Calculated properties

Crystal & Space group & Functional & Remark & ω$_{max}$(Γ) [cm⁻¹] \\
\hline
MgSi$_{2}$O$_{5}$ & Pbcn, #60 & DFT-r2SCAN & without LO-TO splitting & 1159 \\